Q: What does r²SCAN ΔSCF on r²SCAN+rVV10 geometries give for a surface Ti atom (bonded to 4 O and 2 Cl; 2.6 Å below the surface's top heavy atom) of chlorinated rutile TiO2(110), with 2.6 terminal Cl and 2.6 bridging Cl per nm² (remark: its lab check passed, but had no case like this; its calibration, in a metal, may not carry over; less sure, as electrons probably drifted into a level that the hole pulls down; less sure for a transition metal in a compound)?
A: The Ti 2p3/2 binding energy (referenced to the vacuum level, calibrated to one measured line) is 464.21 eV.

Task: estimate the r²SCAN+rVV10//rev-vdW-DF2 result for the reaction Cu(iPr-amd)* → Cu* + iPr-amd* on Al-terminated θ-CuAl2(001) precovered with 3.8 CH3 per nm² (1.83 nm² cell, iPr-amd: N,N'-diisopropylacetamidinate) (remark: the same calculation in rev-vdW-DF2 missed its lab check on clean surfaces' barriers; the surface itself rearranges; the layer rearranges into a lower form than its reference; the search may have missed a lower arrangement of the layer).
Answer: activation energy from the adsorbed reactant 0.88 eV, E_a,app (from the gas-phase reactant) -4.15 eV and TS energy shift, covered minus clean surface, gas-referenced -0.22 eV

Task: estimate the a mean-field microkinetic model on r²SCAN+rVV10//rev-vdW-DF2 (worse than guessing on published processes) result for thermal ALD of Ir on Ir(111) from Ir(Me-amd)(CO)2, then NH3 (doses: 10 Pa for 2 s then 100 Pa for 10 s, with 5 s purges, Me-amd: N,N'-dimethylacetamidinate) (remark: this model missed its lab check; the model has no sink for the precursor's carbon, so any that stays limits growth; self-limited growth; growth that counts as self-limited may still rise with the dose).
Answer: net per-cycle Ir growth at 300 °C 7.2 atoms/nm²

Task: estimate the harmonic transition-state theory on RPBE//rev-vdW-DF2 result for acac(ads) → CH3CCHC(CH3)O(ads) + O(ads) on IrAl(110) with mixed Al/Ir termination (acac: acetylacetonate).
Answer: log10 k_f(200 °C) in s⁻¹ 8.7, log10 k_f(300 °C) in s⁻¹ 9.4, log10 k_f(400 °C) in s⁻¹ 9.9 and log10 of the reverse rate constant in s⁻¹ at 300 °C, per site at unit coverages 5.9